DFT results

Q: What does r²SCAN+rVV10 give for C₆H₁₀S (#15)?
A: The energy above the convex hull is 170 meV/atom, the crystal binding energy relative to isolated atoms is 4.30 eV/atom and the ρ is 1.18 g/cm3.